Compound, Space group, Theory, Remark, Total energy with respect to the P63mc structure [meV per atom]
TiTaAlC, No. 187, HSE12s, doubtful: it includes the strain energy of another functional's geometry, -0.89
BaPdO₃, No. 194, r²SCAN, -, 8.95
CaAuAs, No. 187, RPA@r2SCAN, doubtful: it includes the strain energy of another functional's geometry, 52.48
ZrCuSn, No. 194, LDA, doubtful: it includes the strain energy of another functional's geometry, 12.99
ZrTaAlC, No. 164, HSE, doubtful: it includes the strain energy of another functional's geometry, 39.48
SrCaNCl, No. 160, r2SCAN+D4, -, -5.09
carborundum, No. 136, non-SCC DFTB (tight binding), -, 162.8
ordered Cd₀.₅Zn₀.₅S, No. 156, WC, -, 1.00